## chalcopyrite AISe [#122], (110)-oriented surface, 6.4 Å thick film
PBE+D3 results
electron affinity: 4.0 eV

## In3Lu2N5 [#71], (010)-oriented surface, 9.5 Å thick film
DFT-PBE results
ionization potential: 4.1 eV

## NiAs-type chromium(II) telluride, (11-20)-oriented surface, 6.2 Å thick film
DFT-PBEsol results
calculated band gap: 0.0 eV
experiment: bulk CrTe (B8_1 (NiAs type), P63/mmc): band gap 0 eV (metallic, no gap)

## ordered GaP0.5As0.5 [#156]
PBE+D3(BJ) results
remark: doubtful: it includes the strain energy of another functional's geometry
formation energy: -0.3 eV/atom

## InBi2SbS2Te4 [#6], ultrathin sheet, 1-layer-thick film
PBE+D3(BJ) results
cleavage energy: 0.4 J/m2

## ZrSiC2 [#160]
DFT (LDA) results
hole mass (harmonic mean over directions): 0.776 m_e

## Al3PtCoRh [#71]
DFT-r2SCAN results
remark: doubtful: it includes the strain energy of another functional's geometry
formation energy: -0.9 eV/atom

## NiPtSe2 [#160], ultrathin sheet, 4L
PBE+D3(BJ) results
mean distance to the nearest neighbour: 2.372 Å
height between the outermost atoms: 22.16 Å
mean spacing of the layers: 6.163 Å

## Sn2SiGe3 [#36]
DFT-PBE results
bulk modulus: 54 GPa

## GaInNAs [#160]
PET-OMat-S (machine-learned potential) results
volume: 20 Å³/atom

## δ′-niobium(III) nitride [#194], C_N, 1 in every 18 substituted
DFT-PBEsol results
substitution energy: 1.4 eV

## AgCaAs [#194], (11-20)-oriented surface, 8.8 Å thick film
DFT-r2SCAN results
calculated band gap: 0.5 eV

## Mo2WC3 [#187]
PET-OMat-S (machine-learned potential) results
formation energy: -0.2 eV/atom

## barium tungsten oxide (BaWO4) [#15]
DFT-r2SCAN results
calculated widest gap near the Fermi level: 5.139 eV
calculated gap between filled and empty levels: 5.139 eV

## WNb [#65], (010)-oriented surface, 9.0 Å thick film
DFT-PBEsol results
density of states within about 0.2 eV of the Fermi level: 0.840 states/eV per atom

## AlGaPSb [#160], Al_P[0], 28-atom cell, chemical potentials of the pure elements
PET-OMAD-S (machine-learned potential) results
formation energy: 2.1 eV